zinc-blende SiGe in F-43m | r2SCAN | energy relative to the Pmna structure: 8.280 meV/atom
lanthanum iron silicide LaFeSi in P4/nmm, No. 129, 10 GPa | PBEsol | density of states within about 0.2 eV of the Fermi level: 0.817 states/eV per atom
lanthanum yttrium titanium oxide LaYTi2O6 in P-3m1, No. 164 | MACE-MPA-0 (machine-learned potential) | elastic constant C44: 67.90 GPa | Poisson's ratio (Hill average): 0.359 | longitudinal speed of sound in a polycrystal: 6.360 km/s | transverse speed of sound in a polycrystal: 2.985 km/s | elastic Debye temperature: 419.5 K
Zr2InS3 in P-3m1, at 1 GPa | LDA | density of states within about 0.2 eV of the Fermi level: 0.450 states/eV per atom
Si3CGe2 in Imm2, No. 44 | PBE+SOC | density of states within about 0.2 eV of the Fermi level: 0.081 states/eV per atom
rubidium iron telluride RbFeTe2 in C2/c, No. 15, (100)-plane biaxial strain: +1.5% | PBE | largest spin moment on one atom: 2.959 μB | energy relative to the unstrained cell: 1.053 meV/atom | mean in-plane stress, positive in tension: 0.323 GPa
ordered MnSe0.5Te0.5 in P-6m2, No. 187 | PBEsol (remark: doubtful) | density of states within about 0.2 eV of the Fermi level: 0.106 states/eV per atom
BiAs3Se3Te3, sheet, on the lattice of BiSb3Se3Te3 | PBEsol | ionization potential: 5.37 eV